1. CuAu-ordered InGaSb2 [P-4m2]: r²SCANh calculated band gap 0.5 eV [experimental value: Ga0.5In0.5Sb (alloy, F-43m): band gap = 0.43 eV]
2. ordered GaSe0.75S0.25 [P3m1, no. 156], -1% biaxial strain in the (0001) plane: HSE06@PBE calculated band gap 1.9 eV
3. S2Se2TiW [P3m1, no. 156], at 1.5 GPa: rev-vdW-DF2 calculated band gap 0.0 eV
4. AgNO3 [R-3c, no. 167]: GW (G0W0 from PBE) calculated band gap 3.4 eV